Computed values

monoclinic LaMoN$_3$ (No. 11) ((001) biaxial strain, ε = +2%) was studied in DFT-HSE06, where its lattice constant a equals 5.901 Å, its lattice constant b equals 3.953 Å, its lattice constant c equals 7.752 Å, its density equals 5.420 g/cm³, its mean distance to the nearest neighbour equals 1.967 Å and its shortest distance from La to its first shell of neighbours equals 2.431 Å.

BaSrNi2Zn2Ge4 (C222) (at 4 GPa) was studied in DFT (LDA), where its calculated band gap equals 0.00 eV.

rhombohedral Be$_3$HgZn$_3$Se$_7$ (No. 160) was studied in DFT-HSE06, where its volume equals 21.2 Å³ per atom.

Within MACE-MPA-0 (machine-learned potential), tetragonal K$_5$CuO$_2$Te (No. 123) is found to have a lowest optical phonon at the zone centre (negative if imaginary) of 62.61 cm⁻¹.

PdCu4Ag (F-43m) was studied in DFT-HSE06 (remark: doubtful: it includes the strain energy of another functional's geometry), where its formation energy equals -0.03 eV per atom.

monoclinic BaMg$_2$Si$_2$O$_7$ (No. 15) was studied in DFT-PBEsol, where its calculated band gap equals 4.68 eV.

monoclinic Zr$_2$S$_3$ (No. 12) (-1.5% [100] uniaxial strain) was studied in rSCAN, where its density of states within about 0.2 eV of the Fermi level equals 0.456 states/eV per atom.

trigonal Hf$_2$Pt$_2$S$_3$Se$_5$ (No. 156) (uniaxial ε_[1$\bar{1}$00] = +2%, ε$_⊥$ = 0) was studied in rev-vdW-DF2 (remark: doubtful: the gap is so narrow that the bands may be crossed or inverted), where its calculated band gap equals 0.13 eV.

Within DFT-HSE06, trigonal Ba$_2$SrZr$_2$TiO$_9$ (No. 164) is found to have a formation energy of -3.40 eV per atom.

Within TM, tetragonal Cd$_3$MnS$_3$Se (No. 123) (remark: not the ground state) is found to have a magnetic moment of 0.62 μB per atom.

Within DFT-r2SCAN, orthorhombic CoGaAl$_2$ (No. 63) is found to have a density of states within about 0.2 eV of the Fermi level of 0.364 states/eV per atom.

Within PET-OMAD-S (machine-learned potential), trigonal RbHgTlCl$_6$ (No. 149) is found to have a bulk modulus of 15 GPa.